Calculated properties

With DFT-PBEsol, we obtain for C at a (11-23)[1-100] STGB in hcp Ru (number of solute atoms per unit GB area = 1.21 nm⁻²) (remark: the same calculation in r2SCAN missed its lab check) an E_seg at the most stable site (reference: most stable site in bulk Ru, negative = bound) of -1.27 eV.